| compound | space group | system | theory | volume [Å3/atom] |
|---|---|---|---|---|
| trigonal ordered Sn0.5Ge0.5 | P3m1, trigonal | +1.5% biaxial strain in the (11-20) plane | AM05 | 29.6 |